triclinic C6H2Al2Cl2O4 (P-1); DFT-LDA; formation energy from the elements -1.05 eV atom⁻¹